CuPb3O4 (space group Fmm2); r2SCAN+rVV10; hole effective mass (harmonic mean over directions) 3.434 m₀; max. atomic spin moment ms 0.552 μB
Hf3Si3N8 (space group Pm); GLLB-SC (remark: doubtful); hole effective mass (harmonic mean over directions) 1.756 m₀